{"compound": "tetragonal Mg2NbPd3 intermetallic", "space_group": "P4/mmm, tetragonal", "system": "(101)-oriented surface, 14.1 Å thick film", "method": "optB86b-vdW", "remark": "doubtful: it includes the strain energy of another functional's geometry", "γ_surf [J/m^2]": 1.89}
{"compound": "hexagonal La2Pd2SiAs(11-20)", "space_group": "P-6m2, hexagonal", "system": "10.7 Å thick film", "method": "optPBE-vdW", "remark": "doubtful: it includes the strain energy of another functional's geometry", "γ_surf [J/m^2]": 1.29}
{"compound": "hexagonal EuHgPb intermetallic", "space_group": "P63mc, hexagonal", "system": "(10-10)-oriented surface, 12.9 Å thick film", "method": "r2SCAN", "remark": "doubtful: it includes the strain energy of another functional's geometry", "γ_surf [J/m^2]": 0.78}
{"compound": "rhombohedral Sc4PdNi3 intermetallic", "space_group": "R-3m, rhombohedral", "system": "(10-10)-oriented surface, 6.5 Å thick film", "method": "PBEsol", "γ_surf [J/m^2]": 1.66}
{"compound": "cubic TaMoNiAl intermetallic", "space_group": "F-43m, cubic", "system": "(110)-oriented surface, 6.5 Å thick film", "method": "r2SCAN+rVV10", "γ_surf [J/m^2]": 2.58}
{"compound": "monoclinic Mg2Zn3SSe4(010)", "space_group": "Cm, monoclinic", "system": "6.0 Å thick film", "method": "HSE06", "γ_surf [J/m^2]": 0.46}
{"compound": "hexagonal lanthanum palladium phosphide (LaPdP)", "space_group": "P63/mmc, hexagonal", "system": "(11-20)-oriented surface, 6.3 Å thick film", "method": "HISS", "remark": "doubtful: it includes the strain energy of another functional's geometry", "γ_surf [J/m^2]": 1.37}
{"compound": "half-Heusler HoAuPb(110)", "system": "4.8 Å thick film", "method": "PET-OMat-S (machine-learned potential)", "γ_surf [J/m^2]": 0.89}
{"compound": "hexagonal lanthanum zinc germanide (La2Zn6Ge3)", "space_group": "P-62m, hexagonal", "system": "(10-10)-oriented surface, 6.6 Å thick film", "method": "PBEsol", "γ_surf [J/m^2]": 1.09}
{"compound": "hexagonal neptunium(III) chloride (NpCl3)", "space_group": "P63/m, hexagonal", "system": "(0001)-oriented surface, 4.2 Å thick film", "method": "LDA+U+SOC", "remark": "doubtful: it includes the strain energy of another functional's geometry", "γ_surf [J/m^2]": 0.24}
{"compound": "tetragonal Ti3FeIr2 intermetallic", "space_group": "P4/mmm, tetragonal", "system": "(110)-oriented surface, 4.1 Å thick film", "method": "PET-OMat-S (machine-learned potential)", "γ_surf [J/m^2]": 2.02}
{"compound": "tetragonal Nb4RhPt3 intermetallic", "space_group": "P4/mmm, tetragonal", "system": "(110)-oriented surface, 9.9 Å thick film", "method": "SOGGA", "remark": "doubtful: it includes the strain energy of another functional's geometry", "γ_surf [J/m^2]": 2.86}
{"compound": "tetragonal copper sulphate (CuSO4)", "space_group": "P-42c, tetragonal", "system": "(101)-oriented surface, 3.9 Å thick film", "method": "PBEsol", "γ_surf [J/m^2]": 0.14}
{"compound": "tetragonal Hf4FePt intermetallic", "space_group": "P4/mcc, tetragonal", "system": "(101)-oriented surface, 8.3 Å thick film", "method": "r2SCAN+rVV10", "γ_surf [J/m^2]": 2.26}
{"compound": "monoclinic calcium aluminum germanide (Ca3Al2Ge4)", "space_group": "C2/m, monoclinic", "system": "(010)-oriented surface, 8.2 Å thick film", "method": "SOGGA", "remark": "doubtful: it includes the strain energy of another functional's geometry", "γ_surf [J/m^2]": 1.06}
{"compound": "tetragonal Ba2MgAu intermetallic", "space_group": "P4/mmm, tetragonal", "system": "(110)-oriented surface, 5.7 Å thick film", "method": "r2SCAN", "γ_surf [J/m^2]": 0.39}
{"compound": "orthorhombic Au2Al intermetallic", "space_group": "Pnma, orthorhombic", "system": "(001)-oriented surface, 13.3 Å thick film", "method": "MS-B86bl", "remark": "doubtful: it includes the strain energy of another functional's geometry", "γ_surf [J/m^2]": 1.26}
{"compound": "hexagonal barium palladium phosphide (BaPdP)", "space_group": "P63/mmc, hexagonal", "system": "(11-20)-oriented surface, 4.2 Å thick film", "method": "HISS+SOC", "remark": "doubtful: it includes the strain energy of another functional's geometry", "γ_surf [J/m^2]": 0.77}
{"compound": "CoNi4Cu5", "space_group": "C2/m", "system": "(100) surface, 6.2 Å film", "method": "WC", "remark": "doubtful: it includes the strain energy of another functional's geometry", "γ_surf [J/m^2]": 2.64}
{"compound": "AgAlSe2", "space_group": "R-3m", "system": "(11-20) surface, 5.6 Å film", "method": "LDA", "remark": "doubtful: it includes the strain energy of another functional's geometry", "γ_surf [J/m^2]": 0.54}
{"compound": "tetragonal K2NaSbO4(100)", "space_group": "I-4, tetragonal", "system": "6.1 Å thick film", "method": "PBEsol", "γ_surf [J/m^2]": 0.29}
{"compound": "rhombohedral AgCu3 intermetallic", "space_group": "R-3m, rhombohedral", "system": "(11-20)-oriented surface, 5.3 Å thick film", "method": "r2SCAN+D3(BJ)-ATM", "remark": "doubtful: it includes the strain energy of another functional's geometry", "γ_surf [J/m^2]": 1.61}
{"compound": "tetragonal Ca5Pd4Ag intermetallic", "space_group": "P4/mmm, tetragonal", "system": "(101)-oriented surface, 13.7 Å thick film", "method": "r2SCAN+D3(BJ)-ATM", "remark": "doubtful: it includes the strain energy of another functional's geometry", "γ_surf [J/m^2]": 1.34}
{"compound": "tetragonal Ir4Pt5 intermetallic", "space_group": "I4/mmm, tetragonal", "system": "(100)-oriented surface, 16.5 Å thick film", "method": "HSE06", "remark": "doubtful: it includes the strain energy of another functional's geometry", "γ_surf [J/m^2]": 2.25}
{"compound": "orthorhombic VMo2 intermetallic", "space_group": "Cmcm, orthorhombic", "system": "(010)-oriented surface, 13.0 Å thick film", "method": "PBEsol", "γ_surf [J/m^2]": 3.18}
{"compound": "hexagonal La3RhPt2In3 intermetallic", "space_group": "P-62m, hexagonal", "system": "(10-10)-oriented surface, 13.3 Å thick film", "method": "r2SCAN+SOC", "remark": "doubtful: it includes the strain energy of another functional's geometry", "γ_surf [J/m^2]": 1.17}
{"compound": "orthorhombic GaAlNAs(100)", "space_group": "Pmn21, orthorhombic", "system": "5.2 Å thick film", "method": "r2SCAN", "γ_surf [J/m^2]": 0.91}
{"compound": "rhombohedral Ti3MoC3N(11-20)", "space_group": "R3m, rhombohedral", "system": "6.0 Å thick film", "method": "PBEsol", "γ_surf [J/m^2]": 3.34}
{"compound": "MgSc3Au2", "space_group": "P4/mmm", "system": "(101) surface, 13.0 Å film", "method": "HISS", "remark": "doubtful: it includes the strain energy of another functional's geometry", "γ_surf [J/m^2]": 1.43}
{"compound": "WSi2C3", "space_group": "Imm2", "system": "(010) surface, 14.3 Å film", "method": "SevenNet-0 (machine-learned potential)", "γ_surf [J/m^2]": 1.65}
{"compound": "Ag4Cu", "space_group": "C2/c", "system": "(110) surface, 8.7 Å film", "method": "r2SCAN", "γ_surf [J/m^2]": 1.11}
{"compound": "monoclinic barium silver iodide (BaAgI3)", "space_group": "C2/m, monoclinic", "system": "(001)-oriented surface, 20.3 Å thick film", "method": "r2SCAN", "γ_surf [J/m^2]": 0.18}